Computed values

Within DFT (LDA), ordered InTe<sub>0.5</sub>Se<sub>0.5</sub> [Cm, monoclinic] (Cm ordering, 56% unlike pairs) (remark: doubtful: it includes the strain energy of another functional's geometry) is found to have an energy relative to the Cm order with 48% unlike pairs of -2.932 meV/atom. Within DFT-PBEsol, Mg<sub>3</sub>Zn<sub>4</sub>O<sub>7</sub> (magnesium zinc oxide) [Cm, monoclinic] (Cm ordering, 52% unlike pairs) is found to have an energy relative to the Cm order with 48% unlike pairs of -0.501 meV/atom. Within DFT-r2SCAN, Ga<sub>4</sub>Al<sub>3</sub>As<sub>7</sub> (gallium aluminum arsenide) [Cm, monoclinic] (Cm ordering, 52% unlike pairs) is found to have an energy relative to the Cm order with 48% unlike pairs of 0.305 meV/atom. Within DFT-PBE, In<sub>2</sub>Ga<sub>5</sub>As<sub>7</sub> (indium gallium arsenide) [Cm, monoclinic] (Cm ordering, 38% unlike pairs) is found to have an energy relative to the Cm order with 48% unlike pairs of 2.413 meV/atom.